With r2SCAN, we obtain for ZnCuPtTi in No. 216 a small-sphere absorption in water over the 400–700 nm range of 16 μm²/μm³ and a small-sphere absorption in water over the 700–1350 nm range of 4.5 μm²/μm³. Calculations on InPd4Mg in No. 65 with r2SCAN yield a small-sphere absorption in water over the 400–700 nm range of 26 μm²/μm³ and a small-sphere absorption in water over the 700–1350 nm range of 5.4 μm²/μm³. Calculations on Sn2Cu2HfY in No. 164 with r2SCAN yield a small-sphere absorption in water over the 400–700 nm range of 14 μm²/μm³ and a small-sphere absorption in water over the 700–1350 nm range of 6.2 μm²/μm³. With r2SCAN+rVV10, we obtain for BiBa4Br3 in No. 65 a small-sphere absorption in water over the 400–700 nm range of 15 μm²/μm³ and a small-sphere absorption in water over the 700–1350 nm range of 28 μm²/μm³. With r2SCAN, we obtain for Ni4TbB in No. 191 a small-sphere absorption in water over the 400–700 nm range of 16 μm²/μm³ and a small-sphere absorption in water over the 700–1350 nm range of 4.4 μm²/μm³. Calculations on CaRu2C2 in I4/mmm with r2SCAN yield a small-sphere absorption in water over the 400–700 nm range of 13 μm²/μm³ and a small-sphere absorption in water over the 700–1350 nm range of 10 μm²/μm³. Calculations on rocksalt europium telluride with r2SCAN+rVV10 yield a small-sphere absorption in water over the 400–700 nm range of 5.3 μm²/μm³ and a small-sphere absorption in water over the 700–1350 nm range of 5.3 μm²/μm³. Calculations on anti-ThCr2Si2-type BiLa2O2 with r2SCAN yield a small-sphere absorption in water over the 400–700 nm range of 6.2 μm²/μm³ and a small-sphere absorption in water over the 700–1350 nm range of 28 μm²/μm³. With r2SCAN+rVV10, we obtain for BiAgYb in No. 186 a small-sphere absorption in water over the 400–700 nm range of 7.8 μm²/μm³ and a small-sphere absorption in water over the 700–1350 nm range of 4.0 μm²/μm³. Calculations on Al3PtCa2 in No. 194 with r2SCAN yield a small-sphere absorption in water over the 400–700 nm range of 15 μm²/μm³ and a small-sphere absorption in water over the 700–1350 nm range of 4.8 μm²/μm³. Calculations on CuPd6Ti in No. 123 with r2SCAN yield a small-sphere absorption in water over the 400–700 nm range of 9.7 μm²/μm³ and a small-sphere absorption in water over the 700–1350 nm range of 3.6 μm²/μm³. Calculations on Ir3RuLa2 in No. 194 with r2SCAN yield a small-sphere absorption in water over the 400–700 nm range of 10 μm²/μm³ and a small-sphere absorption in water over the 700–1350 nm range of 3.1 μm²/μm³. Calculations on Mg3Ni6Si2 in Im-3m with r2SCAN yield a small-sphere absorption in water over the 400–700 nm range of 20 μm²/μm³ and a small-sphere absorption in water over the 700–1350 nm range of 4.7 μm²/μm³. With r2SCAN, we obtain for PtRhNb2 in No. 139 a small-sphere absorption in water over the 400–700 nm range of 11 μm²/μm³ and a small-sphere absorption in water over the 700–1350 nm range of 4.6 μm²/μm³. With r2SCAN, we obtain for In4CuEu in No. 63 a small-sphere absorption in water over the 400–700 nm range of 13 μm²/μm³ and a small-sphere absorption in water over the 700–1350 nm range of 3.2 μm²/μm³. Calculations on CeCoPH in P4/nmm with r2SCAN yield a small-sphere absorption in water over the 400–700 nm range of 18 μm²/μm³ and a small-sphere absorption in water over the 700–1350 nm range of 4.9 μm²/μm³.